Simulation summary

Formula, Symmetry, Case, Theory, Remark, Result
Pd₂In, "C2/m, no. 12", "(110) face, 7.4 Å thick layer", BLYP, -, electron work function 3.87 eV
TaRuSi, "Pnma, no. 62", "(010) face, 3.8 Å thick layer", GGA-PBEsol, -, surface energy σ 2.80 J/m²
Y₃CuSiS₇, "P6₃, no. 173", "substitutional Cl on the S site (site 1 of 3), 1 of 28 replaced", HSE06, doubtful: it includes the strain energy of another functional's geometry, substitution energy 1.45 eV
K4CdBi2, R-3m, -, PET-MAD-S 1.6 (machine-learned potential), -, wavenumber of the lowest-lying optical phonon at the Brillouin zone centre (negative if imaginary) 17.17 1/cm
BaSrZrTaO₆, "F4̄3m, no. 216", -, HSE06, -, electronic density of states near the Fermi level (within about 0.4 eV) 0.170 states/eV per atom; modulus of rigidity (Hill average) 89.29 GPa; Young's modulus (Voigt–Reuss–Hill average) 230.1 GPa; ω_max(Γ) of the simulation cell 795.1 1/cm; ν (Hill average) 0.288; longitudinal acoustic velocity (polycrystalline average) 6.504 km/s
Ag₇Cu₂, "R3̄, no. 148", -, GGA-PBEsol, -, cell volume per atom 15.6 Å³ per atom
LuGe₂TaO₈, "I4̄, no. 82", "substitutional N on the O site (site 2 of 2), 1 of 16 replaced", r²SCAN, -, M_tot per cell 1 μB; highest spin magnetic moment among all atomic sites 0.637 μB
Sc2TiZnN, P4/mmm, -, LDA, -, electronic density of states near the Fermi level (within about 0.4 eV) 0.632 states/eV per atom
La3In2Ga2, C2/m, "(001) surface, 7.8 Å film", BLYP, -, calculated band gap E_g 0.00 eV
LaSnSe, "I4/mmm, no. 139", -, LDA, doubtful: it includes the strain energy of another functional's geometry, ΔE_f -1.36 eV per atom
SrAl, "R3̄m, no. 166", "(112̄0) face, 6.7 Å thick layer", GGA-PBEsol, -, surface energy σ 0.71 J/m²
CaTiF₆, -, "(001) thin film, approx. thickness 8 Å, Cl instead of the outermost F", GGA-PBEsol, -, mean distance to the closest neighbouring atom 1.971 Å; out-of-plane distance between the outermost atoms 8.956 Å; distance from a substituent to the closest unsubstituted atom of the slab 2.223 Å